First-principles data

DFT (r2SCAN) gives TaAl3 (I4/mmm) (D022 structure, under a constant hydrostatic tension of 2 GPa, in shear on (001) along [010], other stresses relaxed, stress and strain counted from the hydrostatic state) a strain enthalpy (at 1.4% shear strain) of 1.1 meV/atom, a strain enthalpy (at 3.5% shear strain) of 6.7 meV/atom, a strain enthalpy (at 7% shear strain) of 26.5 meV/atom, a strain enthalpy (at 10.5% shear strain) of 58.2 meV/atom, a strain enthalpy (at 14% shear strain) of 99.9 meV/atom and a strain enthalpy (at 17.5% shear strain) of 149.4 meV/atom.